Relaxed structures from a DFT study of B on O's site in MgZnO2 (Pmc21)

They can include metastable forms and reference structures, such as a clean host or a free molecule. Learned potentials proposed many of the starting structures, and made any amorphous part.

A periodic cell (BMg16O31Zn16, charge +1), relaxed in HSE06 with forces of up to 0.13 eV/Å left:
64
Lattice="-6.5291 5.614 5.1527 -6.5291 5.614 -5.1527 -6.5291 -5.614 5.1527" pbc="T T T"
Mg -6.528 4.773 -2.621
O -8.133 3.838 -1.958
O -4.935 3.769 -2.008
O -9.743 6.564 -2.034
Mg -9.739 6.579 -0.06
Mg -9.784 0.924 -0.044
Mg -3.35 0.908 -0.022
Zn -4.903 3.703 -0.016
Zn -8.167 3.752 0.019
Zn -11.464 3.855 0.038
Mg -6.555 0.906 0.064
Zn -11.431 9.335 0.074
O -11.49 1.861 0.202
O -13.075 10.318 0.543
O -8.211 1.837 0.624
O -4.945 1.835 0.593
O -6.523 4.641 0.637
O -13.129 4.739 0.568
O -9.791 4.708 0.564
O -11.372 7.451 0.596
Zn -12.057 1.838 2.352
Mg -3.248 -0.919 2.545
Zn -14.537 1.774 2.496
Mg -9.848 4.631 2.52
Mg -13.165 4.686 2.542
Mg -9.808 -0.955 2.606
Mg -6.536 -0.97 2.565
Zn -4.862 1.844 2.565
Zn -8.129 1.861 2.604
Mg -6.555 4.537 2.61
Zn -11.453 7.466 2.576
Mg -16.371 4.505 2.681
Zn -14.534 7.598 2.691
O -11.527 3.773 2.998
O -16.285 6.515 2.981
O -8.173 -1.86 3.137
O -6.516 0.909 3.142
O -4.88 -1.802 3.15
O -14.72 3.712 3.195
O -8.229 3.718 3.168
O -4.952 3.692 3.249
O -9.849 6.48 3.165
O -13.052 6.514 3.26
O -9.477 0.75 3.717
B -10.751 1.243 3.778
Mg -6.655 -4.697 5.042
Zn -11.443 3.791 4.952
Zn -8.2 -1.89 5.132
Mg -6.48 0.984 5.114
O -11.21 1.628 5.085
Zn -14.69 3.708 5.147
Zn -8.188 3.732 5.158
O -8.259 -3.776 5.54
Mg -12.992 0.947 5.748
O -13.028 4.611 5.747
O -9.853 4.626 5.718
Mg -9.536 0.822 5.818
O -14.672 1.857 5.78
O -16.317 4.719 5.78
O -9.823 -1.072 5.895
O -7.992 1.936 5.885
Zn -14.83 1.893 7.767
O -13.038 0.903 8.043
Zn -11.404 1.924 8.284

A periodic cell (BMg16O31Zn16, net moment 1 μB), relaxed in HSE06 with forces of up to 0.13 eV/Å left:
64
Lattice="-6.5291 5.614 5.1527 -6.5291 5.614 -5.1527 -6.5291 -5.614 5.1527" pbc="T T T"
Mg -6.513 4.69 -2.609
B -9.583 6.846 -2.161
O -8.076 3.684 -2.01
O -4.865 3.844 -2.026
O -9.898 5.889 -1.367
Mg -12.97 0.956 -0.058
Zn -4.856 3.845 -0.051
Mg -12.972 6.618 -0.061
Mg -6.507 0.944 -0.021
Mg -9.741 0.959 -0.02
Mg -3.195 1.026 0.002
Zn -11.348 3.731 0.013
Zn -8.154 3.742 -0.01
Zn -11.375 9.366 -0.035
O -4.893 1.938 0.419
O -6.525 4.761 0.524
Mg -9.772 6.469 0.541
O -11.364 1.848 0.573
O -8.114 1.861 0.569
O -12.964 4.751 0.554
O -13.007 10.334 0.598
O -11.4 7.527 0.657
O -9.739 4.538 0.829
Zn -4.94 2.038 2.405
Mg -3.24 -1.258 2.516
Mg -9.758 -0.895 2.519
Zn -14.207 1.921 2.465
Zn -8.156 1.875 2.549
Mg -12.948 4.694 2.527
Mg -6.54 4.696 2.513
Zn -14.617 7.411 2.543
Mg -6.466 -0.918 2.584
Zn -11.556 1.798 2.591
Mg -16.251 4.632 2.559
Zn -11.426 7.561 2.653
Mg -9.749 4.579 2.753
O -8.133 -1.773 3.146
O -9.803 0.965 3.143
O -6.472 0.985 3.113
O -14.564 3.809 3.118
O -4.907 3.864 3.132
O -9.748 6.546 3.103
O -4.907 -1.966 3.16
O -11.406 3.716 3.204
O -8.077 3.732 3.206
O -16.261 6.519 3.158
O -12.997 6.527 3.174
Zn -8.093 -1.784 5.132
Mg -9.753 0.978 5.112
Zn -14.641 3.749 5.099
Mg -13.045 1.032 5.17
Zn -8.079 3.749 5.168
Zn -11.423 3.754 5.159
O -8.037 -3.68 5.595
O -9.747 -0.883 5.739
O -11.382 1.868 5.733
O -8.11 1.862 5.713
O -16.268 4.697 5.703
O -9.749 4.725 5.738
O -14.657 1.898 5.793
O -13.022 4.705 5.769
Zn -11.388 1.787 7.716
Zn -14.614 1.962 7.798
O -13.038 0.915 8.291

A periodic cell (BMg16O31Zn16, charge -1, net moment 2 μB), relaxed in HSE06 with forces of up to 0.15 eV/Å left:
64
Lattice="-6.5291 5.614 5.1527 -6.5291 5.614 -5.1527 -6.5291 -5.614 5.1527" pbc="T T T"
Mg -6.528 4.498 -2.657
Mg -9.776 4.674 -2.566
O -8.172 3.678 -1.996
O -4.886 3.676 -1.995
O -9.95 6.536 -1.973
Mg -9.758 0.95 -0.011
Mg -6.53 0.93 -0.048
Mg -3.301 0.95 -0.009
Zn -11.408 3.781 -0.006
Zn -8.131 3.765 -0.013
Zn -4.93 3.765 -0.012
Mg -9.778 6.594 -0.017
Zn -11.398 9.348 -0.015
Mg -13.059 0.998 0.177
O -11.336 1.916 0.52
O -13.059 10.256 0.533
O -8.125 1.869 0.556
O -4.935 1.87 0.557
O -13.059 4.695 0.602
O -9.759 4.725 0.577
O -11.426 7.469 0.587
O -6.531 4.706 0.683
Zn -8.098 1.898 2.54
Zn -4.962 1.898 2.541
Mg -9.76 4.675 2.544
Mg -9.812 -0.94 2.588
Mg -6.53 -0.945 2.56
Zn -14.827 1.837 2.582
Zn -11.289 1.832 2.575
Mg -13.059 4.557 2.575
Zn -14.699 7.42 2.565
Zn -11.418 7.419 2.565
Mg -6.53 4.707 2.663
B -13.059 1.031 3.039
O -13.059 6.47 3.142
O -8.163 -1.825 3.164
O -4.897 -1.825 3.164
O -9.638 0.922 3.18
O -6.53 0.915 3.182
O -14.766 3.796 3.164
O -11.353 3.793 3.163
O -8.154 3.762 3.157
O -4.906 3.762 3.158
O -16.327 6.517 3.182
O -9.791 6.516 3.183
Zn -8.182 -1.834 5.147
Mg -9.812 0.98 5.136
Zn -14.698 3.724 5.137
Zn -11.421 3.723 5.136
Zn -8.191 3.734 5.137
Mg -6.53 0.95 5.151
Mg -13.061 0.987 5.288
O -8.252 -3.698 5.676
O -9.83 -0.889 5.729
O -8.164 1.855 5.74
O -13.059 4.688 5.735
O -14.715 1.885 5.84
O -11.405 1.884 5.84
O -16.323 4.699 5.765
O -9.796 4.698 5.764
Mg -9.83 -0.938 7.695
Zn -14.69 1.893 7.825
Zn -11.429 1.893 7.824
O -13.059 0.951 8.435

A periodic cell (BMg16O31Zn16, charge -3), relaxed in HSE06 with forces of up to 0.16 eV/Å left:
64
Lattice="-6.5291 5.614 5.1527 -6.5291 5.614 -5.1527 -6.5291 -5.614 5.1527" pbc="T T T"
Mg -6.531 4.501 -2.67
Mg -9.739 4.692 -2.568
O -8.187 3.605 -2.022
O -4.874 3.606 -2.023
O -9.95 6.558 -2.005
Mg -6.53 0.929 -0.086
Zn -8.068 3.809 -0.05
Mg -9.704 6.606 -0.057
Mg -9.742 0.947 -0.011
Mg -3.318 0.947 -0.012
Zn -11.389 3.807 -0.01
Zn -4.991 3.809 -0.05
Zn -11.363 9.321 0.001
Mg -13.058 0.993 0.408
O -8.106 1.882 0.531
O -4.954 1.881 0.53
O -11.289 1.954 0.461
O -13.06 10.162 0.469
O -13.059 4.706 0.587
O -9.727 4.743 0.55
O -11.395 7.421 0.557
O -6.53 4.688 0.824
Mg -6.53 -0.923 2.546
Zn -8.104 1.913 2.513
Zn -4.956 1.914 2.512
Mg -9.728 4.688 2.513
Zn -14.711 7.37 2.54
Zn -11.407 7.371 2.54
Mg -9.851 -0.921 2.585
Zn -14.738 1.838 2.575
Zn -11.381 1.842 2.576
Mg -13.059 4.492 2.564
Mg -6.529 4.729 2.792
B -13.058 0.94 3.072
O -9.639 0.944 3.148
O -13.059 6.429 3.11
O -8.169 -1.772 3.16
O -4.892 -1.773 3.16
O -6.53 0.934 3.169
O -8.166 3.755 3.174
O -4.894 3.755 3.174
O -14.801 3.858 3.157
O -11.316 3.86 3.157
O -16.341 6.502 3.188
O -9.777 6.502 3.188
Zn -8.2 -1.807 5.143
Mg -9.884 0.992 5.097
Mg -6.53 0.955 5.136
Zn -14.672 3.684 5.112
Zn -11.446 3.683 5.112
Mg -13.059 0.968 5.245
Zn -8.227 3.707 5.153
O -8.3 -3.661 5.614
O -9.862 -0.871 5.703
O -8.194 1.808 5.711
O -13.059 4.705 5.731
O -16.3 4.694 5.766
O -9.819 4.694 5.766
O -14.712 1.901 5.93
O -11.406 1.901 5.931
Mg -9.86 -0.927 7.666
Zn -14.666 1.91 7.904
Zn -11.452 1.909 7.905
O -13.06 0.97 8.556

A periodic cell (BMg16O31Zn16, charge -2, net moment 1 μB), relaxed in HSE06 with forces of up to 0.13 eV/Å left:
64
Lattice="-6.5291 5.614 5.1527 -6.5291 5.614 -5.1527 -6.5291 -5.614 5.1527" pbc="T T T"
Mg -6.524 4.498 -2.581
Mg -9.743 4.7 -2.564
O -8.19 3.624 -2.004
O -4.862 3.624 -2.001
O -9.926 6.57 -2
Mg -6.527 0.931 -0.071
Mg -9.745 0.949 -0.026
Mg -3.306 0.949 -0.023
Zn -11.393 3.805 -0.027
Zn -8.102 3.776 -0.028
Zn -4.951 3.775 -0.026
Mg -9.733 6.609 -0.049
Zn -11.393 9.35 0.016
Mg -13.055 1.025 0.278
O -11.299 1.946 0.46
O -8.114 1.868 0.545
O -4.939 1.867 0.546
O -13.056 4.706 0.584
O -9.739 4.741 0.56
O -11.405 7.451 0.566
O -13.057 10.246 0.566
O -6.527 4.655 0.782
Mg -6.526 -0.923 2.545
Zn -14.748 1.886 2.545
Zn -11.359 1.885 2.536
Zn -8.104 1.911 2.53
Zn -4.95 1.912 2.53
Mg -9.734 4.682 2.527
Zn -14.703 7.387 2.546
Zn -11.406 7.387 2.546
Mg -9.839 -0.915 2.589
Mg -13.056 4.521 2.562
Mg -6.526 4.718 2.739
B -13.05 0.988 3.045
O -8.164 -1.789 3.142
O -4.888 -1.789 3.142
O -13.055 6.448 3.121
O -6.527 0.93 3.174
O -9.656 0.955 3.154
O -14.785 3.849 3.171
O -11.328 3.847 3.172
O -8.153 3.764 3.186
O -4.899 3.764 3.188
O -16.341 6.512 3.168
O -9.77 6.51 3.17
Zn -8.189 -1.811 5.125
Mg -9.85 0.995 5.105
Mg -6.526 0.959 5.141
Zn -14.689 3.713 5.134
Zn -11.424 3.712 5.133
Mg -13.057 0.903 5.239
Zn -8.19 3.735 5.166
O -8.281 -3.669 5.618
O -9.841 -0.874 5.711
O -8.177 1.838 5.719
O -13.056 4.698 5.729
O -16.312 4.704 5.77
O -9.8 4.702 5.769
O -14.684 1.884 5.856
O -11.429 1.883 5.855
Mg -9.85 -0.931 7.679
Zn -14.669 1.908 7.84
Zn -11.443 1.908 7.841
O -13.056 0.965 8.494

A periodic cell (BMg16O31Zn16, charge +5), relaxed in DD-RSH-CAM:
64
Lattice="-6.5291 5.614 5.1527 -6.5291 5.614 -5.1527 -6.5291 -5.614 5.1527" pbc="T T T"
O -8.199 3.717 -1.977
O -4.857 3.715 -1.977
O -9.856 6.418 -1.97
Mg -6.528 4.636 -1.895
Zn -11.103 9.104 -0.116
Mg -9.886 0.874 0.013
Mg -6.531 0.935 0.022
Mg -3.176 0.873 0.014
Zn -8.237 3.607 0.01
Zn -4.82 3.606 0.01
Mg -9.871 6.421 -0.021
Mg -13.057 6.548 0.009
Zn -11.4 3.831 0.116
O -6.528 4.657 0.294
O -11.879 1.712 0.489
O -8.239 1.769 0.593
O -4.822 1.768 0.593
O -9.78 4.616 0.65
O -13.057 4.656 0.617
O -11.419 7.399 0.622
B -13.054 1.425 1.15
O -13.051 0.954 2.453
Zn -8.126 1.798 2.548
Zn -4.934 1.798 2.548
Mg -6.528 4.567 2.486
Mg -9.755 -1.051 2.596
Mg -3.304 -1.052 2.597
Mg -6.529 -0.957 2.585
Mg -16.334 4.641 2.599
Mg -9.783 4.641 2.596
Mg -13.057 4.671 2.592
Zn -14.649 7.441 2.627
Zn -11.467 7.44 2.626
Zn -14.83 1.861 3.034
Zn -11.287 1.859 3.071
O -14.689 3.738 3.141
O -11.426 3.738 3.143
O -9.727 0.802 3.189
O -6.529 0.867 3.205
O -8.143 3.715 3.163
O -4.915 3.714 3.165
O -16.326 6.495 3.199
O -13.058 6.499 3.222
O -9.79 6.493 3.202
O -8.026 -2.105 3.277
O -5.031 -2.103 3.273
Mg -6.53 -3.436 4.009
Zn -8.485 3.49 5.035
Mg -9.712 0.804 5.138
Zn -14.648 3.834 5.125
Zn -11.47 3.84 5.128
Zn -8.186 -1.783 5.271
O -14.766 1.847 5.463
O -11.352 1.845 5.453
O -7.709 -3.898 5.657
Mg -13.06 0.966 5.711
O -9.807 -1 5.806
O -8.166 1.786 5.776
O -16.323 4.641 5.787
O -9.793 4.639 5.788
O -13.06 4.681 5.804
Zn -14.963 1.825 7.439
Zn -11.157 1.824 7.437
O -13.057 0.947 7.692

A periodic cell (BMg16O31Zn16, charge +4, net moment 1 μB), relaxed in DD-RSH-CAM with forces of up to 0.14 eV/Å left:
64
Lattice="-6.5291 5.614 5.1527 -6.5291 5.614 -5.1527 -6.5291 -5.614 5.1527" pbc="T T T"
O -8.21 3.693 -1.955
O -4.847 3.693 -1.955
Mg -6.528 4.591 -2.026
O -9.843 6.409 -1.972
Mg -9.9 0.856 0.022
Mg -6.529 0.925 0.031
Mg -3.159 0.855 0.022
Zn -8.231 3.613 0.025
Zn -4.827 3.612 0.025
Mg -9.885 6.452 -0.024
Mg -13.058 6.563 0.014
Zn -11.411 9.24 -0.025
Zn -11.398 3.848 0.109
O -6.529 4.64 0.311
O -11.877 1.724 0.494
O -8.245 1.76 0.594
O -4.814 1.759 0.594
O -13.058 4.661 0.61
O -11.418 7.404 0.619
O -9.785 4.635 0.652
B -13.056 1.406 1.141
O -13.056 0.964 2.456
Mg -6.529 4.571 2.521
Mg -9.77 -1.056 2.582
Mg -3.288 -1.057 2.582
Mg -6.529 -0.958 2.565
Zn -8.133 1.806 2.562
Zn -4.926 1.806 2.562
Mg -16.347 4.627 2.614
Mg -9.769 4.627 2.614
Mg -13.058 4.664 2.589
Zn -14.652 7.425 2.61
Zn -11.464 7.425 2.61
Zn -14.821 1.861 3.062
Zn -11.296 1.861 3.073
O -14.689 3.738 3.137
O -11.428 3.739 3.138
O -8.145 3.698 3.145
O -4.913 3.698 3.146
O -9.743 0.795 3.183
O -6.529 0.854 3.202
O -16.336 6.487 3.205
O -13.058 6.487 3.232
O -9.78 6.486 3.205
O -8.023 -2.103 3.261
O -5.034 -2.103 3.26
Mg -6.529 -3.444 4.013
Mg -9.7 0.837 5.131
Zn -8.177 3.626 5.127
Zn -14.693 3.831 5.124
Zn -11.424 3.834 5.125
Zn -8.188 -1.766 5.262
O -11.365 1.834 5.449
O -14.752 1.835 5.453
O -7.71 -3.889 5.651
Mg -13.059 0.936 5.698
O -9.802 -0.98 5.805
O -8.168 1.79 5.772
O -16.362 4.617 5.776
O -9.755 4.617 5.777
O -13.059 4.655 5.784
Zn -14.96 1.815 7.43
Zn -11.157 1.815 7.429
O -13.057 0.963 7.68

A periodic cell (BMg16O31Zn16, charge +3), relaxed in DD-RSH-CAM:
64
Lattice="-6.5291 5.614 5.1527 -6.5291 5.614 -5.1527 -6.5291 -5.614 5.1527" pbc="T T T"
O -6.639 5.293 -4.536
Mg -9.802 4.749 -2.513
Mg -6.541 4.712 -2.489
O -4.931 3.747 -2.019
O -8.182 3.778 -2.018
O -9.732 6.613 -1.876
Zn -8.214 3.72 -0.043
Zn -4.864 3.739 -0.029
Zn -11.544 3.753 0.036
Mg -6.501 0.996 0.097
Mg -3.18 0.961 0.081
Mg -9.781 6.449 0.096
Mg -13.089 6.575 0.083
Zn -11.077 9.061 0.072
Mg -9.761 1.022 0.271
O -11.945 1.658 0.384
O -6.55 4.615 0.486
B -13.206 1.084 0.637
O -8.144 1.898 0.689
O -4.817 1.897 0.678
O -9.854 4.573 0.651
O -13.093 4.716 0.686
O -11.417 7.358 0.695
Mg -6.667 4.449 2.391
Mg -9.813 -0.959 2.648
Mg -6.559 -0.893 2.65
Zn -4.868 1.848 2.644
Mg -9.847 4.631 2.634
Mg -16.294 4.666 2.596
Zn -8.201 1.868 2.682
Mg -13.089 4.676 2.654
Zn -11.442 7.426 2.701
Zn -14.711 7.486 2.661
Zn -14.475 1.828 2.995
Zn -11.718 1.805 3.119
O -8.169 -1.865 3.244
O -4.908 -1.785 3.221
O -9.9 0.941 3.156
O -11.473 3.746 3.223
O -6.527 0.982 3.264
O -8.209 3.748 3.255
O -14.722 3.76 3.25
O -13.114 6.542 3.28
O -9.776 6.513 3.273
O -4.979 3.937 3.356
O -16.556 6.508 3.408
Mg -9.759 0.952 5.145
Zn -8.123 -1.855 5.213
Zn -14.648 3.789 5.237
Zn -8.267 3.788 5.206
Zn -11.442 3.865 5.196
Mg -13.059 0.944 5.73
O -11.372 1.921 5.656
O -7.862 -3.85 5.798
O -9.775 -0.919 5.792
O -14.757 1.891 5.793
O -8.178 1.912 5.822
O -16.367 4.745 5.818
O -13.07 4.746 5.85
O -9.81 4.75 5.845
Zn -11.334 2.084 7.602
O -12.965 0.817 7.842
Zn -14.717 1.871 7.811
Mg -11.852 0.165 9.298

A periodic cell (BMg16O31Zn16, charge +2, net moment 1 μB), relaxed in DD-RSH-CAM with forces of up to 0.18 eV/Å left:
64
Lattice="-6.5291 5.614 5.1527 -6.5291 5.614 -5.1527 -6.5291 -5.614 5.1527" pbc="T T T"
B -8.577 6.974 -3.104
Mg -6.524 4.61 -2.661
O -9.68 6.574 -2.411
O -8.135 3.769 -2.027
O -4.895 3.791 -2.034
Mg -3.457 0.829 -0.138
Mg -6.558 0.955 -0.052
Mg -9.719 6.587 -0.099
Mg -9.785 0.955 0.016
Zn -8.117 3.738 -0.026
Zn -11.385 3.773 0.012
Zn -4.883 3.761 -0.044
Mg -13.006 6.574 -0.027
Zn -11.379 9.36 -0.005
O -4.941 1.872 0.493
O -9.737 4.749 0.511
O -11.339 7.461 0.505
O -13.048 10.325 0.539
O -11.459 1.859 0.551
O -8.163 1.863 0.574
O -13.046 4.686 0.576
O -6.496 4.636 0.671
Zn -4.987 1.932 2.435
Mg -3.252 -1.076 2.458
Mg -12.979 4.737 2.537
Mg -9.722 4.684 2.49
Zn -11.402 7.516 2.504
Mg -9.782 -0.922 2.592
Mg -6.485 -0.938 2.579
Zn -11.298 1.909 2.554
Zn -8.127 1.86 2.556
Mg -16.235 4.636 2.597
Mg -6.481 4.576 2.642
Zn -14.653 7.467 2.56
O -8.139 3.742 3.136
O -11.355 3.806 3.099
O -9.769 6.55 3.096
O -13.002 6.576 3.138
O -8.139 -1.864 3.186
O -4.862 -1.828 3.19
O -9.746 0.928 3.196
O -6.481 0.927 3.164
O -4.816 3.728 3.166
O -14.547 3.811 3.237
O -16.254 6.503 3.218
Zn -13.682 2.019 3.427
Mg -6.533 -4.68 5.088
Zn -11.434 3.697 5.099
Zn -8.162 3.704 5.105
Zn -8.162 -1.764 5.152
Mg -9.75 0.956 5.171
Zn -14.666 3.886 5.213
O -14.599 1.885 5.594
O -8.103 1.846 5.731
O -9.798 4.636 5.678
O -9.775 -0.932 5.771
Mg -12.93 0.916 5.833
O -16.317 4.714 5.79
O -13.002 4.72 5.774
O -8.403 -3.95 5.892
O -11.305 1.891 5.864
Zn -14.74 1.926 7.688
Zn -11.292 1.907 7.841
O -13.061 0.934 8.173

A periodic cell (BMg16O31Zn16, charge +1), relaxed in DD-RSH-CAM with forces of up to 0.13 eV/Å left:
64
Lattice="-6.5291 5.614 5.1527 -6.5291 5.614 -5.1527 -6.5291 -5.614 5.1527" pbc="T T T"
Mg -6.529 4.727 -2.638
O -8.137 3.833 -1.961
O -4.93 3.768 -2.001
O -9.75 6.556 -2.018
Mg -9.781 0.913 -0.032
Mg -3.349 0.907 -0.031
Zn -4.902 3.697 -0.002
Zn -8.164 3.75 0.019
Zn -11.459 3.87 0.027
Mg -13.014 6.59 -0.031
Mg -9.737 6.577 -0.049
Mg -6.557 0.904 0.054
Zn -11.425 9.327 0.06
O -11.49 1.863 0.179
O -13.073 10.303 0.54
O -8.212 1.83 0.623
O -4.946 1.822 0.589
O -13.126 4.736 0.573
O -9.785 4.71 0.567
O -11.377 7.445 0.592
O -6.52 4.636 0.652
Zn -12.04 1.884 2.339
Mg -3.25 -0.916 2.54
Zn -14.569 1.8 2.491
Mg -9.844 4.648 2.517
Mg -13.167 4.707 2.544
Mg -9.802 -0.97 2.608
Mg -6.533 -0.958 2.556
Zn -4.863 1.844 2.566
Zn -8.125 1.858 2.609
Mg -6.557 4.545 2.617
Zn -11.451 7.46 2.575
Mg -16.37 4.513 2.676
Zn -14.567 7.584 2.689
O -11.529 3.814 3.002
O -16.289 6.506 2.991
O -8.164 -1.857 3.135
O -4.883 -1.793 3.151
O -6.511 0.911 3.154
O -14.72 3.735 3.202
O -8.23 3.721 3.166
O -4.95 3.7 3.238
O -9.846 6.488 3.165
O -13.06 6.53 3.257
O -9.484 0.737 3.715
B -10.736 1.25 3.774
Zn -11.441 3.801 4.953
Mg -6.657 -4.711 5.065
Zn -8.197 -1.889 5.13
O -11.205 1.614 5.068
Zn -14.691 3.708 5.155
Zn -8.19 3.723 5.156
O -8.259 -3.78 5.527
Mg -12.995 0.932 5.741
O -13.032 4.618 5.744
O -9.846 4.632 5.715
Mg -9.536 0.809 5.786
O -14.665 1.853 5.785
O -16.324 4.716 5.79
O -9.818 -1.071 5.899
O -8.003 1.922 5.882
Zn -14.81 1.889 7.775
O -13.04 0.9 8.055
Zn -11.407 1.921 8.318

A periodic cell (BMg16O31Zn16, net moment 1 μB), relaxed in DD-RSH-CAM with forces of up to 0.18 eV/Å left:
64
Lattice="-6.5291 5.614 5.1527 -6.5291 5.614 -5.1527 -6.5291 -5.614 5.1527" pbc="T T T"
Mg -6.51 4.659 -2.629
B -9.599 6.843 -2.16
O -8.078 3.683 -2.008
O -4.863 3.839 -2.028
O -9.901 5.89 -1.376
Mg -12.97 0.95 -0.051
Zn -4.862 3.84 -0.053
Mg -12.972 6.609 -0.053
Mg -9.737 0.95 -0.025
Mg -6.507 0.939 -0.035
Mg -3.2 1.015 0.007
Zn -11.346 3.739 0.008
Zn -8.145 3.738 0.001
Zn -11.373 9.361 -0.032
O -4.9 1.931 0.416
Mg -9.767 6.468 0.515
O -11.357 1.849 0.552
O -8.112 1.85 0.567
O -12.964 4.747 0.559
O -6.521 4.75 0.556
O -13.01 10.324 0.588
O -11.394 7.516 0.658
O -9.735 4.551 0.82
Zn -14.228 1.959 2.44
Zn -4.982 2.047 2.4
Mg -3.237 -1.249 2.525
Mg -9.758 -0.894 2.518
Mg -16.254 4.645 2.549
Mg -12.95 4.703 2.53
Mg -6.536 4.703 2.54
Zn -14.619 7.408 2.543
Mg -6.467 -0.912 2.567
Zn -11.512 1.825 2.575
Zn -8.16 1.876 2.552
Mg -9.745 4.59 2.733
Zn -11.416 7.549 2.654
O -8.128 -1.764 3.14
O -6.486 0.979 3.124
O -14.569 3.833 3.12
O -4.903 3.868 3.132
O -9.749 6.539 3.116
O -4.906 -1.953 3.152
O -9.796 0.956 3.153
O -11.398 3.739 3.202
O -8.083 3.739 3.201
O -16.262 6.519 3.16
O -12.996 6.529 3.171
Zn -8.092 -1.78 5.122
Mg -9.755 0.972 5.118
Zn -14.639 3.747 5.107
Mg -13.043 1.016 5.225
Zn -8.089 3.742 5.162
Zn -11.412 3.75 5.16
O -8.041 -3.681 5.572
O -9.75 -0.886 5.732
O -11.381 1.863 5.741
O -8.11 1.853 5.712
O -16.271 4.696 5.706
O -14.656 1.892 5.808
O -13.015 4.706 5.758
O -9.745 4.72 5.754
Zn -11.386 1.796 7.729
Zn -14.624 1.959 7.816
O -13.036 0.92 8.297

A periodic cell (BMg16O31Zn16, charge -1, net moment 2 μB), relaxed in DD-RSH-CAM:
64
Lattice="-6.5291 5.614 5.1527 -6.5291 5.614 -5.1527 -6.5291 -5.614 5.1527" pbc="T T T"
Mg -6.528 4.488 -2.66
Mg -9.773 4.686 -2.571
O -8.176 3.676 -2.001
O -4.883 3.675 -2.001
O -9.95 6.539 -1.965
Mg -9.759 0.941 -0.016
Mg -6.53 0.928 -0.041
Mg -3.3 0.941 -0.015
Zn -11.408 3.781 -0.01
Zn -8.131 3.763 -0.014
Zn -4.929 3.763 -0.014
Mg -9.772 6.581 -0.014
Zn -11.398 9.343 -0.014
Mg -13.059 0.981 0.161
O -11.339 1.909 0.502
O -13.059 10.245 0.537
O -8.13 1.863 0.557
O -4.93 1.863 0.557
O -13.059 4.694 0.607
O -9.76 4.718 0.585
O -11.423 7.458 0.582
O -6.53 4.697 0.692
Zn -8.099 1.892 2.545
Zn -4.961 1.892 2.545
Mg -9.759 4.689 2.548
Mg -9.816 -0.928 2.583
Mg -6.53 -0.935 2.562
Zn -14.844 1.858 2.565
Zn -11.273 1.855 2.56
Mg -13.059 4.58 2.579
Zn -14.7 7.419 2.564
Zn -11.417 7.418 2.564
Mg -6.53 4.698 2.661
B -13.059 1.028 3.057
O -8.165 -1.814 3.159
O -4.894 -1.813 3.158
O -9.638 0.925 3.187
O -6.53 0.917 3.188
O -14.767 3.812 3.157
O -11.352 3.809 3.156
O -8.158 3.764 3.156
O -4.902 3.764 3.156
O -16.329 6.522 3.184
O -13.059 6.481 3.154
O -9.789 6.52 3.185
Zn -8.181 -1.834 5.143
Mg -9.817 0.967 5.139
Zn -14.695 3.726 5.136
Zn -11.423 3.725 5.135
Zn -8.191 3.729 5.139
Mg -6.53 0.942 5.152
Mg -13.06 0.978 5.323
O -8.25 -3.705 5.656
O -9.829 -0.896 5.738
O -8.166 1.844 5.734
O -13.059 4.689 5.743
O -14.717 1.884 5.845
O -11.402 1.884 5.844
O -16.322 4.697 5.765
O -9.797 4.696 5.765
Mg -9.831 -0.924 7.7
Zn -14.692 1.899 7.828
Zn -11.427 1.899 7.828
O -13.059 0.942 8.421

A periodic cell (BMg16O31Zn16, charge -2, net moment 1 μB), relaxed in DD-RSH-CAM:
64
Lattice="-6.5291 5.614 5.1527 -6.5291 5.614 -5.1527 -6.5291 -5.614 5.1527" pbc="T T T"
Mg -6.526 4.498 -2.586
Mg -9.749 4.709 -2.572
O -8.195 3.632 -2.009
O -4.857 3.631 -2.009
O -9.926 6.569 -1.99
Mg -6.526 0.926 -0.061
Mg -9.742 0.939 -0.029
Mg -3.31 0.94 -0.027
Zn -11.395 3.804 -0.032
Zn -8.108 3.773 -0.028
Zn -4.945 3.773 -0.028
Mg -9.736 6.593 -0.043
Zn -11.395 9.346 0.01
Mg -13.055 1.009 0.263
O -11.298 1.938 0.438
O -8.117 1.863 0.547
O -4.935 1.863 0.548
O -13.055 4.701 0.593
O -9.743 4.732 0.572
O -11.409 7.445 0.563
O -13.056 10.232 0.566
O -6.527 4.646 0.778
Mg -6.527 -0.914 2.547
Zn -14.764 1.902 2.525
Zn -11.346 1.899 2.518
Zn -8.105 1.904 2.536
Zn -4.946 1.904 2.536
Mg -9.735 4.698 2.537
Zn -14.705 7.393 2.546
Zn -11.406 7.393 2.546
Mg -9.833 -0.903 2.583
Mg -13.055 4.549 2.571
Mg -6.527 4.71 2.723
O -8.163 -1.786 3.14
O -4.89 -1.785 3.139
B -13.054 0.993 3.063
O -13.056 6.467 3.135
O -6.526 0.934 3.179
O -9.655 0.957 3.162
O -8.156 3.765 3.18
O -4.897 3.766 3.18
O -14.784 3.859 3.167
O -11.327 3.857 3.164
O -16.337 6.519 3.174
O -9.773 6.518 3.175
Zn -8.188 -1.811 5.123
Mg -6.527 0.946 5.14
Mg -9.848 0.979 5.109
Zn -14.687 3.716 5.136
Zn -11.425 3.715 5.134
Zn -8.188 3.732 5.163
Mg -13.057 0.902 5.273
O -8.282 -3.677 5.595
O -9.839 -0.882 5.725
O -8.174 1.831 5.715
O -13.055 4.698 5.736
O -16.316 4.7 5.768
O -9.796 4.699 5.767
O -14.697 1.884 5.86
O -11.416 1.884 5.859
Mg -9.847 -0.916 7.69
Zn -14.672 1.908 7.845
Zn -11.439 1.908 7.844
O -13.055 0.953 8.476
